DFT results

compound, symmetry, system, functional, remark, surface energy σ [J/m²]
In2NP, P3m1, "(11-20) surface, d_slab = 5.8 Å", LDA, doubtful: it includes the strain energy of another functional's geometry, 0.75